Task: estimate the transition-state theory on rev-vdW-DF2//r2SCAN+rVV10 result for the reaction MoCl5 → MoCl4* + Cl* at a full inhibitor layer of butanethiol (bound by BuSH → C4H9S* + H*; 4.4 per nm²) on bare NiSi(010) slab cut from the Pnma cell with b as its shortest edge (1.13 nm² slab cell, gas phase at 10 Pa) (remark: not checked against measurements; each molecule is taken to wait as the bound ion; other bonds change too; the adsorbed precursor is ionized, so this holds only at about one per cell; the product can fall back, so it assumes a further step that takes 1 s; the slab has a lower form; with estimated vibrations).
Answer: log10 of the net rate per site in s⁻¹ at 250 °C, for this reaction in the absence of competing ones -10.7, log10 of the net rate per site in s⁻¹ at 400 °C, for this reaction in the absence of competing ones -11.4 and log10 of the net rate per site in s⁻¹ at 550 °C, for this reaction in the absence of competing ones -11.8

Q: What does transition-state theory on HSE06-D3(BJ)//r2SCAN+rVV10 give for the reaction Co(C5H5)* + H2 → CoH(C5H5)* + H* (with that H on an atom that held the fragment) on amorphous SiO2 with 4.1 OH per nm², carrying the product of O-H* + CoCp2 → O-Co(C5H5)* + CpH (1.45 nm² cell, gas at 10 Pa) (remark: not checked against measurements; a spin crossing wasn't calculated; an unconfirmed saddle; one patch of a glass that a learned potential made; the precursor's own reaction is doubtful; the product can fall back, so it assumes a further step that takes 1 s; the slab has a lower form; with estimated vibrations)?
A: The log10 of the net rate per site in s⁻¹ at 150 °C, for this reaction in the absence of competing ones is -21.8, the log10 of the net rate per site in s⁻¹ at 250 °C, for this reaction in the absence of competing ones is -20.1, the log10 of the net rate per site in s⁻¹ at 350 °C, for this reaction in the absence of competing ones is -18.9 and the log10 of the net rate per site in s⁻¹ at 450 °C, for this reaction in the absence of competing ones is -18.1.

Q: What does transition-state theory on r2SCAN+rVV10 give for the reaction F* + MoCl5 → Cl* + MoFCl4 on TiN(111) with F adsorbed at full coverage in the would-be N positions of the next layer (0.93 nm² slab cell, gas phase at 10 Pa) (remark: this method missed its lab check on sticking probabilities; an approximate top, which may be no true saddle; with estimated vibrations)?
A: The log10 of the net rate per site in s⁻¹ at 150 °C, for this reaction in the absence of competing ones is -3.1, the log10 of the net rate per site in s⁻¹ at 250 °C, for this reaction in the absence of competing ones is -2.7, the log10 of the net rate per site in s⁻¹ at 350 °C, for this reaction in the absence of competing ones is -2.5 and the log10 of the net rate per site in s⁻¹ at 450 °C, for this reaction in the absence of competing ones is -2.3.

Q: What does transition-state theory on r2SCAN+rVV10 give for the reaction HfCl4 → HfCl3* + Cl* at a full inhibitor layer of p-toluidine (bound by toluidine → C7H8N* + ½ H2; 1.9 per nm²) on pristine Ru(0001) (1.57 nm² slab cell, gas phase at 10 Pa) (remark: not checked against measurements; an unconfirmed saddle; the inhibitors move aside, over an unknown barrier; the product can fall back, so it assumes a further step that takes 1 s; the top may be a constrained point on the way into the layer; with estimated vibrations)?
A: The log10 of the net rate per site in s⁻¹ at 150 °C, for this reaction in the absence of competing ones is 1.1, the log10 of the net rate per site in s⁻¹ at 250 °C, for this reaction in the absence of competing ones is -1.5 and the log10 of the net rate per site in s⁻¹ at 350 °C, for this reaction in the absence of competing ones is -3.4.